Calculated properties

When substitutional F at the O site in amorphous InGaZnO₄ (parent site O, CN = 4: Ga (1.91 Å), In (2.14, 2.26, 2.33 Å)) is calculated with HSE06 (remark: a learned potential made the glass; not checked against measurements; one site in one model), the Fermi level, counted upwards from the conduction band minimum, at which the ion takes two electrons and parts into a neutral O vacancy and a distant ion (charge +1) is 1.03 eV.
When F on O's site in amorphous Ga2O3 (at an O site originally bonded to Ga at 1.81 Å, Ga at 1.89 Å, Ga at 1.90 Å) is calculated with r2SCAN (remark: a learned potential made the glass; not checked against measurements; one site in one model), the Fermi level, counted upwards from the conduction band minimum, at which the ion takes two electrons and parts into a neutral O vacancy and a distant ion (charge +1) is 0.10 eV.
We ran DD-PBE0 on Cl_O in amorphous Ga-Zn oxide (Ga:Zn = 1:5) (mean of the values at the individual sites) (remark: a learned potential made the glass; not checked against measurements) and found that its Fermi level, counted upwards from the conduction band minimum, at which the ion takes two electrons and parts into a neutral O vacancy and a distant ion (charge +1) is -0.26 eV.
We ran HSE06 on F on O's site in amorphous In-Ga-Zn oxide (In:Ga:Zn = 1:4:1) (at an O site originally bonded to Ga at 1.91 Å, Zn at 1.92 Å, In at 2.44 Å) (remark: a learned potential made the glass; not checked against measurements; one site in one model) and found that its Fermi level, counted upwards from the conduction band minimum, at which the ion takes two electrons and parts into a neutral O vacancy and a distant ion (charge +1) is 0.40 eV.
When F_O in amorphous Ga-Zn oxide (Ga:Zn = 1:1) (at the oxygen site bound to gallium at 1.84 and 1.89 Å and to zinc at 1.91 Å before defect formation) is calculated with r2SCAN (remark: a learned potential made the glass; not checked against measurements; one site in one model; includes a lasting rearrangement of the glass), the Fermi level, counted upwards from the conduction band minimum, at which the ion takes two electrons and parts into a neutral O vacancy and a distant ion (charge +1) is 0.27 eV.